Simulation summary

the loss of one H atom from adsorbed CH2CH(O)CHCH to the Ir(111) surface, leaving CH2CH(O)CHC* and H* was studied in rev-vdW-DF2 (remark: this method missed its lab check), where its activation energy from the adsorbed reactant equals 0.15 eV. Within ωB97M-V//ωB97X-D3(BJ), gaseous C2F3Br (name: bromotrifluoroethylene) (remark: not checked against measurements) is found to have an adiabatic electron affinity E_ea of 0.63 eV and a first VDE of the corresponding monoanion of 3.00 eV. An O atom (bonded to 4 Zn; 3.87 Å from the defect) at interstitial H (charge +1; as a hydroxyl; nearest metals Zn at 2.4 Å, Zn at 2.4 Å, Zn at 2.4 Å, Zn at 2.5 Å and Zn at 2.5 Å) in amorphous In-Zn-O with In:Zn = 1:5 was studied in LAK on r2SCAN geometries (remark: such values missed their lab check; a learned potential made the glass), where its ¹⁷O QCC (C_Q) equals 2.57 MHz. Within r2SCAN+rVV10 on rescaled rev-vdW-DF2 geometries, Ga substituting for one Si atom 2.1 Å beneath the Ru/Si-terminated (110) surface of CsCl-type RuSi (remark: the same calculation in rev-vdW-DF2 missed its lab check on pure metals) is found to have a substitution energy of Ga for Si (Ga referenced to gas-phase GaH3 minus 3/2 H2, Si to solid Si) of -0.98 eV and a segregation energy ΔE_seg referenced to a like site 4.2 Å beneath the surface (negative values favour this site) of 0.19 eV. Within r2SCAN+rVV10, a perovskite (SrTiO3)_4 cell with Nd occupying 2 of the Sr positions and 1 more left vacant (lowest arrangement found, stress-free, space group Cm, pseudocubic axes a ≤ b ≤ c) (remark: not checked against measurements; omits the quantum motion that keeps real SrTiO3 non-polar; includes local shifts around the defects) is found to have an average a-axis polar displacement of titanium atoms of 0.000 Å, a mean polar displacement Δ_Ti along b of 0.033 Å and a mean polar off-centring of titanium along the c axis of 0.031 Å. Within PBEsol on HSE06 geometries, V_Si-F_C in 4H-silicon carbide (4H polytype, charge +2, spin 3/2, on the hexagonal site of Si and the quasi-cubic site of C, about Cs symmetry, nucleus: C with 3 Si at 1.84 to 1.85 Å, with the most spin, mean of 3 alike) (remark: a state with opposed spins is lower; not HSE06's ground state) is found to have an isotropic ¹³C hyperfine coupling constant of 28.0 MHz, a ¹³C anisotropic hyperfine parameter b (A∥ = a + 2b) of 19.0 MHz and a Voronoi spin population of the atom of 0.686 electrons. H_i-H_i in hafnium silicate (space group #141) (charge 0, C2 symmetry, local vibrational mode: the highest of 2, mainly a stretch of H-H) was studied in DFT-r2SCAN, where its KE(H)/KE(mode) for one of the defect's two H atoms equals 0.50, its fractional contribution to the mode's kinetic energy from the defect's other hydrogen atom equals 0.50 and its angle of the mode eigenvector to the crystallographic c axis at the second of the defect's two hydrogen atoms equals 18 degrees. Within vdW-DF2, N2 on O-precovered W(110) (half monolayer, threefold hollows, 2×1 periodicity) (coverage 0.88 per nm², intact) is found to have a shortest N-W bond length between adsorbate and surface of 2.24 Å. an unsaturated bond on a Ga atom bonded to three N atoms, close to the interface of SiO2 on the polar faces of GaN (0.7 Å into the GaN from interface 1, the Ga face, (0001), of GaN against SiO2) was studied in HISS (remark: one site in one model; the same calculation in HSE06 failed its lab check on Si and SiC), where its defect transition level (+1/0) above E_V of GaN equals 3.48 eV. An O atom (in C10H25HfN2O; bonded to C and Hf; accepting an H bond from O) of the adsorbed product of the step O-Hf(NEtMe)3* + tBuOH → O-Hf(NEtMe)2(OtBu)* + HNEtMe (earlier: Hf(NEtMe)4 binds at O-H and loses NEtMe as HNEtMe) on α-cristobalite SiO2(101) slab with single (Q3) silanols at a coverage of 4.9 nm⁻² (coverage 0.61 per nm²) was studied in r2SCAN ΔSCF on r2SCAN+rVV10 geometries (remark: its lab check passed, but had no case like this; the product may have lower forms), where its O 1s core ionization energy (relative to the vacuum level of the surface with no adsorbate, calibrated using one experimental peak) equals 536.30 eV, its O 1s chemical shift referenced to the substrate's own O 1s line equals -1.67 eV, its O 1s XPS shift due to initial-state effects, measured from the substrate's own peak equals -0.84 eV and its relaxation contribution to the O 1s chemical shift with respect to the substrate peak equals -0.83 eV. Within B3LYP-D4/C-PCM with no outer waters, [SnCl(OH)4(H2O)]⁻(aq) (octahedral, singlet) is found to have an O-H bond distance (most positive H) of 0.972 Å, a zero-point vibrational energy of 200.2 kJ mol⁻¹ and a Sn coordination number of 6. amorphous Ti42C17N41 with one Ti atom replaced by K (mean over sites) was studied in PBEsol on r2SCAN geometries (remark: not checked against measurements; a learned potential made the glass; only 1 site gave a value; sites were chosen for an easy hop of the host's atom), where its migration barrier into a neighboring Ti vacancy equals 1.44 eV. The reaction O-H* + RuCpEt(CO)2 → O-RuEt(CO)2* + CpH (RuCpEt(CO)2 = dicarbonyl(cyclopentadienyl)(ethyl)ruthenium) on amorphous Al2O3 with 7.2 OH per nm² (1.11 nm² cell) was studied in optB88-vdW//r2SCAN+rVV10 (remark: r2SCAN+rVV10 missed its lab check on barriers; a higher saddle may lie on the way; one patch of a glass that a learned potential made; the slab has a lower form), where its E_TS relative to the separated reactants equals 0.11 eV. One CH4 molecule in amorphous SiO2 with one OH group to six Si (modelled as Si36O75H6) (at one cell's bottleneck, centred 0.54 Å from the nearest atom of the undisturbed glass, closest contact H to O 2.27 Å, at the transition state) was studied in r2SCAN+rVV10 (remark: the glass is a bond-switching model), where its harmonic vibrational frequency of the guest's highest mode with the glass atoms frozen equals 3210 1/cm, its 2nd largest harmonic wavenumber of the guest species with the host immobilized equals 3160 1/cm, its ω_harm of the guest (3rd highest mode, fixed host) equals 3140 1/cm, its 4th highest harmonic frequency of the guest (host atoms fixed) equals 3040 1/cm, its 5th highest harmonic frequency of the guest (host atoms fixed) equals 1550 1/cm and its 6th highest harmonic frequency of the guest (host atoms fixed) equals 1550 1/cm. Within LC-ωPBE-D3(BJ)/SMD//B3LYP-D4, the aqueous cleavage of the Ge-O bond of GeH2(GeH3)-OH (a cluster model of germanium) by F⁻ (3 further explicit waters, etchant at 1 mol/L, associative path) (remark: this method missed its lab check; the change with temperature is unreliable; rough, as its top isn't a saddle) is found to have a log10(k_Eyring/s⁻¹) per bond at 80 °C with 1 mol/L etchant of -0.7. Within DFT-r2SCAN, an O atom (neighbours Zn at 1.96 Å (which has 4 O), Zn at 1.98 Å (5 O), Zn at 2.11 Å (4 O), In at 2.14 Å (5 O); 2.5 Å from the defect) at interstitial H (charge -1; as H on metal; nearest metals Ga at 1.7 Å, In at 1.8 Å, Zn at 2.7 Å, In at 3.2 Å and In at 3.3 Å) in amorphous indium gallium zinc oxide with an atomic ratio of In:Ga:Zn = 3:1:1 (remark: not checked against measurements; a learned potential made the glass; usually not the lowest form at this charge; without the cell's charged background, about 0.2 eV higher per unit of positive charge; with the core hole its sign may differ) is found to have an initial-state O 1s core-level binding energy shift relative to the O average in the defect-free film of -0.50 eV and an O 1s binding energy shift without final-state effects, relative to the same atom in the absence of the defect of -0.42 eV.